Relaxed structures from a DFT study of SiH3 adsorbed on Si-terminated tetragonal MoSi2(112) precovered with 2.4 (CH3)3CN per nm²

They can include metastable forms and reference structures, such as a clean host or a free molecule. Learned potentials proposed many of the starting structures, and made any amorphous part.

A slab (C16H39Mo32N4Si81), relaxed in rev-vdW-DF2 with the first 64 atoms held:
172
Lattice="12.8556 0 0 -0.0108 12.8556 0 0 0 25" pbc="T T F"
Si 0.033 0.033 6
Si 6.461 0.033 6
Si 3.244 3.247 6
Si 9.672 3.247 6
Si 0.028 6.461 6
Si 6.456 6.461 6
Si 3.239 9.675 6
Si 9.667 9.675 6
Si 4.03 0.817 6.673
Si 10.458 0.817 6.673
Si 0.814 4.031 6.673
Si 7.242 4.031 6.673
Si 4.025 7.245 6.673
Si 10.453 7.245 6.673
Si 0.808 10.459 6.673
Si 7.236 10.459 6.673
Mo 1.63 1.631 7.321
Mo 8.058 1.631 7.321
Mo 4.841 4.845 7.321
Mo 11.269 4.845 7.321
Mo 1.624 8.059 7.321
Mo 8.052 8.059 7.321
Mo 4.836 11.273 7.321
Mo 11.263 11.273 7.321
Si 5.657 2.445 7.968
Si 12.085 2.445 7.968
Si 2.44 5.659 7.968
Si 8.868 5.659 7.968
Si 5.652 8.873 7.968
Si 12.079 8.873 7.968
Si 2.435 12.087 7.968
Si 8.863 12.087 7.968
Si 0.015 0.015 8.641
Si 6.443 0.015 8.641
Si 3.226 3.229 8.641
Si 9.654 3.229 8.641
Si 0.01 6.443 8.641
Si 6.438 6.443 8.641
Si 3.221 9.657 8.641
Si 9.649 9.657 8.641
Mo 4.042 0.829 9.289
Mo 10.47 0.829 9.289
Mo 0.826 4.043 9.289
Mo 7.253 4.043 9.289
Mo 4.037 7.257 9.289
Mo 10.465 7.257 9.289
Mo 0.82 10.471 9.289
Mo 7.248 10.471 9.289
Si 1.642 1.643 9.937
Si 8.069 1.643 9.937
Si 4.853 4.857 9.937
Si 11.281 4.857 9.937
Si 1.636 8.071 9.937
Si 8.064 8.071 9.937
Si 4.847 11.285 9.937
Si 11.275 11.285 9.937
Si 5.639 2.427 10.609
Si 12.066 2.427 10.609
Si 2.422 5.641 10.609
Si 8.85 5.641 10.609
Si 5.633 8.855 10.609
Si 12.061 8.855 10.609
Si 2.417 12.069 10.609
Si 8.845 12.069 10.609
Mo 0.019 0.015 11.313
Mo 6.45 0.018 11.291
Mo 3.232 3.233 11.287
Mo 9.654 3.235 11.283
Mo 0.017 6.445 11.291
Mo 6.445 6.446 11.285
Mo 3.229 9.657 11.278
Mo 9.656 9.661 11.288
Si 4.026 0.805 11.846
Si 10.456 0.813 11.885
Si 0.811 4.037 11.884
Si 7.24 4.041 11.888
Si 4.02 7.225 11.856
Si 10.448 7.228 11.854
Si 0.804 10.471 11.871
Si 7.237 10.473 11.873
Si 1.625 1.59 12.64
Si 8.064 1.595 12.645
Si 1.624 8.014 12.625
Si 8.053 8.022 12.628
Si 4.797 4.834 12.694
Si 11.229 4.838 12.704
Si 4.801 11.262 12.674
Si 11.225 11.274 12.705
Mo 5.641 2.429 13.162
Mo 12.07 2.432 13.154
Mo 2.408 5.621 13.194
Mo 8.831 5.633 13.198
Mo 5.629 8.848 13.15
Mo 12.059 8.848 13.159
Mo 2.423 12.04 13.183
Mo 8.838 12.07 13.215
Si 6.289 0.082 13.842
Si 6.238 6.499 13.833
Si 12.687 0.085 13.913
Si 3.243 3.219 13.897
Si 9.699 3.204 13.878
Si 12.682 6.503 13.858
Si 3.259 9.649 13.874
Si 9.692 9.672 13.898
Si 3.954 0.846 14.331
Si 0.931 10.194 14.337
Si 7.349 10.2 14.33
Si 0.905 3.791 14.374
Si 7.36 3.794 14.394
Si 3.93 7.28 14.371
Si 10.363 7.278 14.36
Si 10.405 0.823 14.572
N 0.88 5.533 14.949
N 7.287 5.552 14.938
N 0.937 11.92 14.933
N 7.27 11.916 14.94
H 8.117 1.269 16.157
H 0.883 1.402 16.2
H 8.464 7.707 16.213
H 2.146 7.625 16.264
H 0.38 7.897 16.337
H 6.695 7.951 16.28
C 0.969 5.798 16.444
C 7.324 5.863 16.428
H 3.192 11.371 16.38
C 1.136 12.097 16.429
C 7.285 12.125 16.442
H 2.562 0.89 16.49
H 6.385 1.247 16.525
H 3.063 5.202 16.544
H 9.417 5.284 16.589
H 5.152 6.002 16.6
H 9.419 11.665 16.559
H 5.117 12.063 16.57
H 11.66 5.973 16.666
C 1.206 7.281 16.726
C 7.529 7.356 16.68
H 11.82 12.185 16.681
C 1.51 0.69 16.754
C 7.347 0.765 16.759
Si 10.627 1.573 16.837
H 5.795 4.353 16.835
H 5.89 10.472 16.809
H 1.92 3.887 16.927
H 12.276 4.311 16.866
H 2.006 10.124 16.851
H 8.351 10.282 16.899
H 12.517 10.58 16.947
C 2.263 11.193 16.938
H 9.802 2.798 17.018
H 8.26 3.991 16.997
C 2.109 4.969 17.038
C 5.983 5.421 17.031
C 8.474 11.37 17.038
C 5.983 11.55 17.016
H 12.026 2.013 17.098
C 8.453 5.072 17.074
C 12.489 5.371 17.07
C 12.685 11.658 17.106
H 1.386 0.881 17.831
H 7.566 0.925 17.825
H 1.276 7.441 17.813
H 7.596 7.536 17.764
H 10.254 0.653 17.96
H 2.444 11.41 18.003
H 2.202 5.185 18.113
H 8.529 5.323 18.143
H 5.987 5.583 18.12
H 8.546 11.569 18.117
H 5.951 11.704 18.106
H 12.519 5.515 18.162
H 12.718 11.854 18.188

A slab (C16H39Mo32N4Si81), relaxed in rev-vdW-DF2 with the first 64 atoms held:
172
Lattice="12.8556 0 0 -0.0108 12.8556 0 0 0 25" pbc="T T F"
Si 0.033 0.033 6
Si 6.461 0.033 6
Si 3.244 3.247 6
Si 9.672 3.247 6
Si 0.028 6.461 6
Si 6.456 6.461 6
Si 3.239 9.675 6
Si 9.667 9.675 6
Si 4.03 0.817 6.673
Si 10.458 0.817 6.673
Si 0.814 4.031 6.673
Si 7.242 4.031 6.673
Si 4.025 7.245 6.673
Si 10.453 7.245 6.673
Si 0.808 10.459 6.673
Si 7.236 10.459 6.673
Mo 1.63 1.631 7.321
Mo 8.058 1.631 7.321
Mo 4.841 4.845 7.321
Mo 11.269 4.845 7.321
Mo 1.624 8.059 7.321
Mo 8.052 8.059 7.321
Mo 4.836 11.273 7.321
Mo 11.263 11.273 7.321
Si 5.657 2.445 7.968
Si 12.085 2.445 7.968
Si 2.44 5.659 7.968
Si 8.868 5.659 7.968
Si 5.652 8.873 7.968
Si 12.079 8.873 7.968
Si 2.435 12.087 7.968
Si 8.863 12.087 7.968
Si 0.015 0.015 8.641
Si 6.443 0.015 8.641
Si 3.226 3.229 8.641
Si 9.654 3.229 8.641
Si 0.01 6.443 8.641
Si 6.438 6.443 8.641
Si 3.221 9.657 8.641
Si 9.649 9.657 8.641
Mo 4.042 0.829 9.289
Mo 10.47 0.829 9.289
Mo 0.826 4.043 9.289
Mo 7.253 4.043 9.289
Mo 4.037 7.257 9.289
Mo 10.465 7.257 9.289
Mo 0.82 10.471 9.289
Mo 7.248 10.471 9.289
Si 1.642 1.643 9.937
Si 8.069 1.643 9.937
Si 4.853 4.857 9.937
Si 11.281 4.857 9.937
Si 1.636 8.071 9.937
Si 8.064 8.071 9.937
Si 4.847 11.285 9.937
Si 11.275 11.285 9.937
Si 5.639 2.427 10.609
Si 12.066 2.427 10.609
Si 2.422 5.641 10.609
Si 8.85 5.641 10.609
Si 5.633 8.855 10.609
Si 12.061 8.855 10.609
Si 2.417 12.069 10.609
Si 8.845 12.069 10.609
Mo 0.019 0.017 11.304
Mo 6.439 0.027 11.286
Mo 3.231 3.224 11.288
Mo 9.668 3.235 11.284
Mo 0.02 6.447 11.292
Mo 6.445 6.445 11.255
Mo 3.217 9.667 11.306
Mo 9.659 9.662 11.288
Si 4.01 0.836 11.858
Si 10.447 0.838 11.889
Si 0.826 4.013 11.86
Si 7.228 4.022 11.859
Si 4.029 7.236 11.866
Si 10.451 7.242 11.865
Si 0.822 10.431 11.864
Si 7.226 10.459 11.863
Si 11.273 4.801 12.631
Si 4.822 11.24 12.642
Si 11.228 11.238 12.607
Si 1.607 1.615 12.707
Si 8.019 1.649 12.711
Si 4.835 4.844 12.683
Si 1.599 8.037 12.716
Si 8.023 8.038 12.675
Mo 8.848 5.622 13.146
Mo 5.633 8.848 13.145
Mo 5.616 2.432 13.179
Mo 12.064 2.413 13.211
Mo 2.446 5.632 13.176
Mo 12.047 8.826 13.2
Mo 2.396 12.072 13.206
Mo 8.822 12.07 13.171
Si 6.463 6.456 13.819
Si 9.428 9.717 13.834
Si 0.027 0.021 13.91
Si 6.472 0.031 13.889
Si 3.063 3.306 13.86
Si 9.475 3.275 13.862
Si 0.034 6.458 13.893
Si 3.306 9.417 13.89
Si 4.157 0.618 14.313
Si 10.527 6.994 14.331
Si 0.607 10.546 14.312
Si 10.554 0.573 14.388
Si 7.208 4.021 14.384
Si 0.725 4.098 14.363
Si 7.069 10.507 14.387
Si 4.165 7.064 14.56
N 4.118 2.326 14.948
N 10.546 2.32 14.95
N 10.443 8.717 14.929
N 2.322 10.528 14.94
H 5.252 4.51 16.064
H 11.731 4.475 16.214
H 4.705 10.418 16.237
H 11.564 10.767 16.24
H 6.425 2.239 16.449
C 4.284 2.613 16.429
C 10.664 2.588 16.442
H 3.495 4.637 16.385
H 9.959 4.651 16.364
C 10.422 8.929 16.432
C 2.542 10.662 16.434
H 9.816 11.024 16.426
H 4.159 12.1 16.357
H 1.598 12.632 16.448
H 12.787 2.101 16.501
H 8.239 9.116 16.541
H 12.461 8.182 16.554
H 2.807 8.496 16.6
H 2.124 2.556 16.712
H 8.505 2.661 16.716
C 4.42 4.107 16.659
C 10.833 4.081 16.716
H 8.836 7.447 16.715
C 3.978 11.08 16.726
Si 5.017 7.233 16.798
C 10.662 10.403 16.756
H 11.721 0.728 16.905
H 5.456 0.806 16.865
H 9.199 1.026 16.906
H 6.284 6.436 16.906
C 11.856 1.818 17.014
C 5.522 1.899 16.974
H 11.23 6.978 16.982
C 9.047 8.498 16.966
H 1.176 9.066 16.979
H 0.533 11.316 16.992
C 1.568 11.691 17.013
H 2.955 1.028 17.117
C 9.368 2.098 17.104
C 11.498 8.045 17.063
H 5.412 8.645 17.087
C 2.241 9.306 17.081
C 3.031 2.119 17.159
H 4.629 4.301 17.721
H 10.942 4.247 17.799
H 10.791 10.539 17.841
H 4.168 11.067 17.81
H 4.119 6.796 17.919
H 5.631 2.126 18.046
H 11.959 2.041 18.087
H 11.614 8.284 18.131
H 9.02 8.607 18.061
H 1.825 11.895 18.064
H 9.417 2.25 18.193
H 3.072 2.419 18.218
H 2.493 9.32 18.152
